We ran transition-state theory on HSE06-D3(BJ)//r²SCAN+rVV10 on the reaction Mo(cht)(CO)3 → Mo(cht)(CO)2* + CO (Mo(cht)(CO)3 = tricarbonyl(cycloheptatriene)molybdenum) on amorphous SiO₂ film surface with an areal OH density of 4.1/nm² (1.45 nm² surface unit cell, gas-phase pressure of 10 Pa) (remark: not checked against measurements; one patch of a glass that a learned potential made; the slab has a lower form) and found that its log10 of the rate constant of desorption of the gaseous product in s⁻¹ (250 °C) is 13.0.